1. ZrTi3Si4 in Cc, #9, (001) in-plane biaxial strain of +1.5%: DFT (PBEsol) DOS within ~0.4 eV of EF 0.430 states/eV per atom
2. AlB2Sb2P in P3m1: DFT (PBEsol) DOS within ~0.4 eV of EF 0.225 states/eV per atom
3. ZrSi6C5Ge2 in R3m, #160: r2SCAN meta-GGA DOS within ~0.4 eV of EF 0.215 states/eV per atom
4. Hf2Zr3Ti3Si8 in Pmm2, #25, external pressure of 9 GPa: DFT (PBEsol) DOS within ~0.4 eV of EF 0.517 states/eV per atom
5. CsW2N6 in Fd-3m, #227: r2SCAN meta-GGA DOS within ~0.4 eV of EF 0.985 states/eV per atom
6. Sr2NbRuO6 in P4/mbm, #127: RPBE DOS within ~0.4 eV of EF 0.263 states/eV per atom, DOS spin polarization near EF -46.73 %, largest single-site spin moment (m_max) 0.686 μ_B
7. W3NbSe6Te2 in P3m1, #156: DFT (PBE) DOS within ~0.4 eV of EF 0.213 states/eV per atom
8. HfZrNb2O8 in Pmm2: DFT (PBEsol) (remark: doubtful) DOS within ~0.4 eV of EF 0.514 states/eV per atom
9. MoSi2C3 in P3m1, #156: RPBE (remark: doubtful: the average over energy may be far from the value at the Fermi level itself, and can even change the other way) DOS within ~0.4 eV of EF 0.342 states/eV per atom
10. Ti4PtNi3Si4 in Pm, #6, (001) in-plane biaxial strain of -2.4%: r2SCAN+rVV10 (remark: doubtful: the average over energy may be far from the value at the Fermi level itself, and can even change the other way) DOS within ~0.4 eV of EF 0.433 states/eV per atom
11. PdCu7In4 in P-3m1, +1% uniaxial strain along [11-20]: DFT (PBEsol) DOS within ~0.4 eV of EF 0.233 states/eV per atom, ΔE vs. the undeformed cell 0.213 meV per atom, uniaxial stress (tension positive) 0.616 GPa
12. MnMoN2 in P-6m2, #187, external pressure of 12 GPa: DFT (PBEsol) DOS within ~0.4 eV of EF 0.485 states/eV per atom, largest single-site spin moment (m_max) 1.902 μ_B
13. Hf5NbC6 in C2/m, #12, (001) in-plane biaxial strain of -2%: DFT (PBE) DOS within ~0.4 eV of EF 0.187 states/eV per atom, ΔE vs. the undeformed cell 18.00 meV per atom, mean biaxial stress (tension positive) -12.02 GPa
14. CaMgCo2Al8 in Cmmm, #65: r2SCAN meta-GGA DOS within ~0.4 eV of EF 0.259 states/eV per atom
15. ZrTa5C6 in P2/m, #10, (001) in-plane biaxial strain of -3%: WC DOS within ~0.4 eV of EF 0.309 states/eV per atom
16. Ti6AlSiC4 in P-6m2, at 4 GPa: revPBE DOS within ~0.4 eV of EF 0.307 states/eV per atom
17. Zr3CoNi4Si4 in Pm, #6, constrained to the Ti3CoNi4Si4 lattice: DFT (PBEsol) DOS within ~0.4 eV of EF 0.614 states/eV per atom
18. Ta4Nb3C7 in R-3m, #166, (0001) in-plane biaxial strain of -1.5%: DFT (PBE) DOS within ~0.4 eV of EF 0.326 states/eV per atom
19. V4AlTe8 in F-43m, #216: r2SCAN meta-GGA (remark: doubtful) DOS within ~0.4 eV of EF 0.357 states/eV per atom, DOS spin polarization near EF 85.80 %
20. Re3MoO12 in P4/mmm, #123: r2SCAN meta-GGA DOS within ~0.4 eV of EF 0.191 states/eV per atom
21. WReS2Te2 in Pmn21: LAK DOS within ~0.4 eV of EF 0.246 states/eV per atom
22. V2TaNbO8 in Imm2, -2.4% uniaxial strain along [010], other dimensions held: DFT (PBE) DOS within ~0.4 eV of EF 0.369 states/eV per atom, DOS spin polarization near EF 91.47 %, largest single-site spin moment (m_max) 1.740 μ_B, ΔE vs. the undeformed cell 10.05 meV per atom, uniaxial stress (tension positive) -11.76 GPa
23. TiIr3O8 in P2/m, #10, [001] axis strained uniaxially by +3%: DFT (PBE) DOS within ~0.4 eV of EF 0.401 states/eV per atom
24. Ta3Al3C5 in P63/mmc, #194: r2SCAN meta-GGA DOS within ~0.4 eV of EF 0.246 states/eV per atom